Crystal & System & Method & Remark & TS energy vs. gas-phase reactant [eV] \\
\hline
bond-breaking step CH3CH(CH3)OH* → CH3CH(CH3)O* + hydrogen adatom on molybdenum (110) with a preadsorbed N(CH3)2 density of 4.5 nm⁻² & 1.12 nm² cell & RPBE//rev-vdW-DF2 & the layer rearranges into a higher form than its reference, and a lower one may exist; any barrier to entering the layer is left out & 1.81 \\